Simulation summary

[optB86b-vdW] La2PtRhP2 (space group P-6m2): DOS near EF (about ±0.2 eV) = 0.368 states/eV per atom
[DFT-HSE06] zinc-blende gallium antimonide (space group F-43m): unit-cell parameter a = 6.140 angstrom, mass density = 5.496 g/cm3, mean nearest-neighbour distance = 2.659 angstrom, mean separation ⟨d⟩ between antimony and its 4 closest neighbors = 2.659 angstrom; vs measured: a = 6.1 Å (cubic), density 5.62 g/cm³ (zincblende)